GGA-PBEsol run on ordered AlP0.6As0.2Sb0.2 [R3m] (remark: without LO-TO splitting) finished: highest zone-center phonon frequency = 447 cm⁻¹
PET-OMat-S (machine-learned potential) run on Ca2Zn3Al [P63/mmc] (remark: without LO-TO splitting) finished: highest zone-center phonon frequency = 242 cm⁻¹
MACE-MPA-0 (machine-learned potential) run on As1 Fe3 [Pm-3m] (remark: without LO-TO splitting) finished: highest zone-center phonon frequency = 205 cm⁻¹
GGA-PBEsol run on ordered NbW0.2Mo0.8 [P4/mmm] (remark: without LO-TO splitting) finished: highest zone-center phonon frequency = 259 cm⁻¹